DFT results

* Ca3FeGe2O8 (space group Pmc21): r2SCAN+U (remark: the magnetic order is undecided) net spin moment 0.29 Bohr magnetons per atom
* ε-InNi (space group No. 191): r²SCAN fraction of the positive contribution to thermal expansion canceled by modes with negative Grüneisen parameters at room temperature (r2SCAN) 0.00 %, mean linear thermal expansion coefficient at room temperature within the full quasi-harmonic approximation (r2SCAN) 12.5 10⁻⁶/K, per-kelvin thermal expansion mismatch stress on a silicon wafer (using the r2SCAN expansivity) 1.92 MPa/K
* BiSb2S3 (space group P-3m1): r2SCAN+rVV10 light transmittance τv of a layer of thickness 10 nm under daylight illumination 24 %, LSPR quality factor −ε′/ε″ (λ = 1550 nm) 0.00, 1550 nm reflectivity 40 %, ΔR between polarizations at 1550 nm 0 points
* VSr3O6 (space group No. 36): r²SCAN maximum longitudinal piezoelectric coefficient d33 3.5 pC/N, e33,max 0.36 C/m², maximum e31,f 0.22 C/m², piezoelectric d coefficient for hydrostatic loading 4.5 pC/N, lowest principal piezoelectric d coefficient (E ∥ polar axis) -0.43 pC/N, largest shear piezoelectric strain constant 4.6 pC/N